Simulation summary

iron selenide Fe<sub>3</sub>Se<sub>4</sub> (space group C2/m, #12) by PET-OMat-S (machine-learned potential) → enthalpy of formation -0.22 eV atom⁻¹ [lab value: formation enthalpy -212.2 kJ/mol]
rubidium zinc mercury fluoride Rb<sub>2</sub>ZnHgF<sub>6</sub> (space group Fm-3m, #225) by DFT-HSE06 → enthalpy of formation -2.38 eV atom⁻¹
CGePb<sub>8</sub> (space group R3m, #160) by DFT-r2SCAN → enthalpy of formation 0.57 eV atom⁻¹
Au<sub>2</sub>SnBi intermetallic (space group P3m1, #156) by DFT-PBEsol → enthalpy of formation -0.12 eV atom⁻¹
hafnium niobium molybdenum nitride HfNbMo<sub>2</sub>N<sub>4</sub> (space group P-3m1, #164), P-3m1 chemical order, 0% hetero-pairs by DFT-PBEsol → enthalpy of formation -0.96 eV atom⁻¹
triclinic La1 O4 Pd1 (space group #2) by optB88-vdW (remark: doubtful: it includes the strain energy of another functional's geometry) → enthalpy of formation -1.80 eV atom⁻¹
As<sub>2</sub>Se<sub>2</sub>TiZr (space group C2/m, #12) by DFT (LDA) (remark: doubtful: it includes the strain energy of another functional's geometry) → enthalpy of formation -1.05 eV atom⁻¹
WIr<sub>2</sub>Co intermetallic (space group P4/mmm, #123) by MACE-MPA-0 (machine-learned potential) → enthalpy of formation -0.19 eV atom⁻¹
Ca8Zn6AlCd (space group Cmmm) by vdW-DF-C09 (remark: doubtful: it includes the strain energy of another functional's geometry) → enthalpy of formation -0.21 eV atom⁻¹
RuGa2Al6 (space group P-62m) by WC (remark: doubtful: it includes the strain energy of another functional's geometry) → enthalpy of formation -0.20 eV atom⁻¹
Ba6Cr3O14 (space group P3) by DFT-PBEsol → enthalpy of formation -2.53 eV atom⁻¹
chromium cobalt telluride CrCo<sub>3</sub>Te<sub>4</sub> (space group P-43m, #215) by DFT-PBEsol → enthalpy of formation 0.02 eV atom⁻¹
potassium nickel gallium fluoride KNiGaF<sub>6</sub> (space group P312, #149) by DFT-PBEsol → enthalpy of formation -2.39 eV atom⁻¹
Sn4PbZnSe6 (space group C2/m) by DFT-PBEsol → enthalpy of formation -0.43 eV atom⁻¹
calcium scandium iron oxide Ca<sub>2</sub>ScFe<sub>3</sub>O<sub>8</sub> (space group Cm, #8) by DFT-PBEsol (remark: doubtful) → enthalpy of formation -2.18 eV atom⁻¹
AlAsB<sub>5</sub>N<sub>5</sub> (space group P-6m2, #187) by r2SCAN+rVV10 → enthalpy of formation 1.29 eV atom⁻¹
niobium rhenium sulfide NbReS<sub>4</sub> (space group R3m, #160) by optB88-vdW (remark: doubtful: it includes the strain energy of another functional's geometry) → enthalpy of formation -0.94 eV atom⁻¹
barium aluminum bromide BaAlBr<sub>6</sub> (space group Fm-3m, #225) by AM05 → enthalpy of formation -1.40 eV atom⁻¹
Nb6CuP2 (space group P-62m) by DFT-HSE06 → enthalpy of formation -0.51 eV atom⁻¹
ScHfZrTi<sub>5</sub> intermetallic (space group Amm2, #38) by MACE-MPA-0 (machine-learned potential) → enthalpy of formation 0.04 eV atom⁻¹
gold aluminum fluoride AuAlF<sub>5</sub> (space group P4/n, #85) by r2SCAN-L (remark: doubtful: it includes the strain energy of another functional's geometry) → enthalpy of formation -2.32 eV atom⁻¹
Fe2BiSbO8 (space group Immm) by mBEEF (remark: doubtful: it includes the strain energy of another functional's geometry) → enthalpy of formation -1.30 eV atom⁻¹
Hf2Ti7C6 (space group P1) by DFT-PBEsol → enthalpy of formation -0.79 eV atom⁻¹
MgPo<sub>2</sub>Rb<sub>2</sub> (space group Ibam, #72) by optB88-vdW → enthalpy of formation -1.01 eV atom⁻¹
Ir<sub>2</sub>Cu<sub>5</sub> intermetallic (space group R-3m, #166) by DFT-r2SCAN → enthalpy of formation 0.06 eV atom⁻¹
AsTe<sub>4</sub>Ti (space group P2/m, #10) by BEEF-vdW → enthalpy of formation -0.27 eV atom⁻¹
Mg<sub>3</sub>Pd<sub>4</sub>Pb<sub>2</sub> intermetallic (space group P-3m1, #164) by DFT (LDA) (remark: doubtful: it includes the strain energy of another functional's geometry) → enthalpy of formation -0.46 eV atom⁻¹
Ca6NAsBi2 (space group Fm-3m) by vdW-DF-C09 (remark: doubtful: it includes the strain energy of another functional's geometry) → enthalpy of formation -1.18 eV atom⁻¹
AgCu<sub>2</sub>SbSe<sub>4</sub> (space group I-42m, #121) by SevenNet-l3i5 (machine-learned potential) → enthalpy of formation -0.16 eV atom⁻¹
Y<sub>5</sub>AgIn<sub>4</sub> intermetallic (space group P4/mmm, #123) by TPSS (remark: doubtful: it includes the strain energy of another functional's geometry) → enthalpy of formation -0.50 eV atom⁻¹
hafnium zirconium carbide HfZrC<sub>2</sub> (space group P-3m1, #164) by DFT-r2SCAN → enthalpy of formation -1.01 eV atom⁻¹
Cu<sub>2</sub>In<sub>3</sub>Au<sub>2</sub> intermetallic (space group C2/m, #12) by DFT-HSE06 → enthalpy of formation -0.07 eV atom⁻¹